DFT results

According to r2SCAN with HSE06 band edges, the Zn_Ge defect in stannite Cu2ZnGeSe4 [I-42m, no. 121] (remark: further charges may be stable) has a number of unpaired electrons per defect of charge -1 of 1 and a number of unpaired electrons per defect of charge -2 of 0.00.

According to r2SCAN+rVV10 with HSE06 band edges, the Va_Zn defect in CsTbZnSe3 [Cmcm, no. 63] has a number of unpaired electrons per defect of charge +2 of 0.00, a number of unpaired electrons per defect of charge 0 of 0.00, a number of unpaired electrons per defect of charge -1 of 1 and a number of unpaired electrons per defect of charge -2 of 0.00.

At the r2SCAN+rVV10 with HSE06 band edges level, the Mg_i defect in BaMgTe2 [Pnma, no. 62] (remark: further charges may be stable) shows a number of unpaired electrons per defect of charge +2 of 0.00 and a number of unpaired electrons per defect of charge +1 of 1.

At the r2SCAN with HSE06 band edges level, the Be_i defect in CdBeSe2 [Pna21, no. 33] (remark: further charges may be stable) shows a number of unpaired electrons per defect of charge +2 of 0.00, a number of unpaired electrons per defect of charge +1 of 1 and a number of unpaired electrons per defect of charge -1 of 1.

According to r2SCAN+rVV10 with HSE06 band edges, the Va_N defect in Cs2Sn(NH2)6 [P-3, no. 147] has a number of unpaired electrons per defect of charge +1 of 0.00, a number of unpaired electrons per defect of charge 0 of 1 and a number of unpaired electrons per defect of charge -1 of 0.00.

According to r2SCAN+rVV10 with HSE06 band edges, the Va_H defect in C8H12Br2O4 [P21/c, no. 14] (Wyckoff 4e, x = 0.31, y = 0.06, z = 0.48) has a number of unpaired electrons per defect of charge +1 of 0.00, a number of unpaired electrons per defect of charge 0 of 1 and a number of unpaired electrons per defect of charge -1 of 0.00.

At the r2SCAN with HSE06 band edges level, the Ni_Sn defect in stannite-type Cu2CdSnS4 shows a number of unpaired electrons per defect of charge +2 of 0.00, a number of unpaired electrons per defect of charge 0 of 0.00 and a number of unpaired electrons per defect of charge -1 of 3.

At the r2SCAN with HSE06 band edges level, the Va_Hf defect in tetragonal perovskite SrHfO3 (remark: The perfect crystal gains by a distortion that a defect or a carrier set off in another calculation, so it is probably unstable at 0 K, and these numbers are for the undistorted form) shows a number of unpaired electrons per defect of charge +4 of 0.00, a number of unpaired electrons per defect of charge +3 of 1, a number of unpaired electrons per defect of charge 0 of 0.00 and a number of unpaired electrons per defect of charge -4 of 0.00.